Computed values

formula; space group; functional; lattice parameter along the a axis [Å]; b lattice parameter [Å]; lattice constant c [Å]
GdGaB4; Cmmm; PBE+U; 7.359; 9.406; 3.757